| formula | space group | case | functional | DOS near EF (about ±0.4 eV) [states/eV per atom] |
|---|---|---|---|---|
| rhombohedral Sn₂Te₃ | #166 | neutral V_Te defect (3-fold site), periodic cell with 35 atoms | r2SCAN+rVV10 | 0.463 |